Calculated properties

Compound, Case, Method, Remark, Result
fully dehydroxylated α-quartz SiO2(0001) (siloxane-terminated), "band of the symmetric C-H stretch of CH3 bonded to Si (3 modes per cell) at the reacting site after the step SiMe3(NMe2) → SiMe3* + NMe2*, simulation cell of 1.4 nm²", DFT (PBEsol), "not checked against measurements; the product may have lower forms; rough, from few k-points", in-plane IR intensity per cell (x + y) 5.1 km/mol
pristine Si(001)(2×1), "band of the symmetric Si-Cl stretch of Cl bonded to Si (one mode per cell) at the reacting site after the step SiH2Cl2(g) → SiHCl2* + H* (at the two atoms of one dimer (bare Si and bare C)), simulation cell of 2.4 nm²", rev-vdW-DF2, not checked against measurements; the product may have lower forms, IR intensity per cell from the dynamic dipole normal to the surface 14 km/mol